GGA-PBEsol run on tetragonal HgBa2CuO4 (mercury barium copper oxide) in P4/mmm, no. 123, Sb incorporated on the Hg sublattice, substituted fraction x = 1/4 (remark: doubtful) finished: near-Fermi-level density of states (DOS, window half-width ≈ 0.4 eV) = 0.173 states/eV per atom
r²SCAN+rVV10 run on monoclinic Ni3PtSi4 (nickel platinum silicide) in Pm, no. 6, Co incorporated on the Ni sublattice (site 2 of 3), substituted fraction x = 1/12 finished: near-Fermi-level density of states (DOS, window half-width ≈ 0.4 eV) = 0.265 states/eV per atom
r²SCAN run on trigonal CuZnO2 (copper zinc oxide) in P3m1, no. 156, neutral missing O atom (site 1 of 6), 48-atom host supercell finished: near-Fermi-level density of states (DOS, window half-width ≈ 0.4 eV) = 0.570 states/eV per atom
GGA-PBEsol run on tetragonal Fe2As (diiron arsenide) in P4/nmm, no. 129 finished: near-Fermi-level density of states (DOS, window half-width ≈ 0.4 eV) = 0.993 states/eV per atom, spin polarisation in the vicinity of the Fermi level = -52.73 %, largest atomic spin magnetic moment = 2.175 μB; vs lab value: ordered moment 1.28 μB (for Fe, 290 K, Fe I site)
GGA-PBE run on trigonal ordered Hf0.5Ti0.5SeTe in P3m1, no. 156, As incorporated on the Se sublattice (next to 3 Hf), x_As = 25% finished: near-Fermi-level density of states (DOS, window half-width ≈ 0.4 eV) = 0.401 states/eV per atom
DFT-LDA run on trigonal ordered Hf0.6Zr0.4STe in P3m1, no. 156, I incorporated on the Te sublattice (site 3 of 5), x_I = 6.67% finished: near-Fermi-level density of states (DOS, window half-width ≈ 0.4 eV) = 0.287 states/eV per atom
GGA-PBE run on monoclinic Ag3Cu3AlSn intermetallic in Pm, no. 6, neutral missing Sn atom, 32-atom host supercell finished: near-Fermi-level density of states (DOS, window half-width ≈ 0.4 eV) = 0.320 states/eV per atom
GGA-PBEsol run on monoclinic W4Ta2CN5 in Cm, no. 8, O incorporated on the N sublattice (site 2 of 5), x_O = 20% finished: near-Fermi-level density of states (DOS, window half-width ≈ 0.4 eV) = 0.331 states/eV per atom
GGA-PBEsol run on tetragonal VWFe4Al2 intermetallic in P4/mmm, no. 123 (remark: doubtful) finished: near-Fermi-level density of states (DOS, window half-width ≈ 0.4 eV) = 0.586 states/eV per atom, spin polarisation in the vicinity of the Fermi level = 36.39 %
RPBE run on orthorhombic NbB2 (niobium diboride) in Cmmm, no. 65 finished: near-Fermi-level density of states (DOS, window half-width ≈ 0.4 eV) = 0.347 states/eV per atom
r²SCAN run on monoclinic Ti3NiSi4 (titanium nickel silicide) in Pm, no. 6 finished: near-Fermi-level density of states (DOS, window half-width ≈ 0.4 eV) = 0.519 states/eV per atom
GGA-PBE run on trigonal TaNbVN3 (tantalum niobium vanadium nitride) in P3m1, no. 156, neutral Ta antisite on the vanadium site, 24-atom host supercell finished: near-Fermi-level density of states (DOS, window half-width ≈ 0.4 eV) = 0.135 states/eV per atom
WC run on cubic Pt (platinum) in Fm-3m, no. 225, substitutional Ni dopant, x_Ni = 3.7% finished: near-Fermi-level density of states (DOS, window half-width ≈ 0.4 eV) = 1.579 states/eV per atom
r²SCAN run on tetragonal IrCoAl2 intermetallic in P4/mmm, no. 123, Au incorporated on the Co sublattice, x_Au = 25% finished: near-Fermi-level density of states (DOS, window half-width ≈ 0.4 eV) = 0.220 states/eV per atom, spin polarisation in the vicinity of the Fermi level = 34.96 %, net spin magnetization integrated over the cell = 2.902 μB, largest atomic spin magnetic moment = 1.180 μB
r²SCAN run on cubic Nb (niobium) in Im-3m, no. 229 finished: near-Fermi-level density of states (DOS, window half-width ≈ 0.4 eV) = 1.336 states/eV per atom
r²SCAN+rVV10 run on rhombohedral NiAl (nickel monoaluminide) in R-3m, no. 166, Pt incorporated on the Ni sublattice, biaxially strained by +1.6% in the (0001) plane ({111} in cubic notation), substituted fraction 1/16 finished: near-Fermi-level density of states (DOS, window half-width ≈ 0.4 eV) = 0.438 states/eV per atom
GGA-PBE run on monoclinic TaZrSe2Te2 in P2/m, no. 10, neutral Te antisite on the Ta site, 24-atom host supercell finished: near-Fermi-level density of states (DOS, window half-width ≈ 0.4 eV) = 0.435 states/eV per atom
r²SCAN+SOC run on Ag5Pb2O6 in P-31m finished: near-Fermi-level density of states (DOS, window half-width ≈ 0.4 eV) = 0.097 states/eV per atom
GGA-PBEsol run on TaWS4 (tantalum tungsten sulfide), 2D slab finished: near-Fermi-level density of states (DOS, window half-width ≈ 0.4 eV) = 0.408 states/eV per atom
DFT-LDA run on trigonal Co6ZrSi4Ge2 in P3m1, no. 156 (remark: doubtful: the average over energy may be far from the value at the Fermi level itself, and can even change the other way) finished: near-Fermi-level density of states (DOS, window half-width ≈ 0.4 eV) = 0.626 states/eV per atom
DFT-LDA run on monoclinic ordered InP0.25As0.25Sb0.5 in Cm, no. 8, Si incorporated on the Sb sublattice (site 2 of 2), ε_biaxial = +3%, strain plane (001) in the ordered-cell basis, Si doping level 12.5% finished: near-Fermi-level density of states (DOS, window half-width ≈ 0.4 eV) = 0.126 states/eV per atom
r²SCAN run on orthorhombic ordered W0.75Mo0.25Ge0.25Si1.75 in Pmm2, no. 25, neutral Ge antisite on the Si site (site 1 of 5), 24-atom host supercell finished: near-Fermi-level density of states (DOS, window half-width ≈ 0.4 eV) = 0.115 states/eV per atom
r²SCAN run on A15 trivanadium silicide (remark: doubtful) finished: near-Fermi-level density of states (DOS, window half-width ≈ 0.4 eV) = 1.102 states/eV per atom
GGA-PBEsol run on orthorhombic ordered Hf0.5Ti0.5Si2 in Amm2, no. 38, neutral Ti antisite on the Hf site, 30-atom host supercell finished: near-Fermi-level density of states (DOS, window half-width ≈ 0.4 eV) = 0.283 states/eV per atom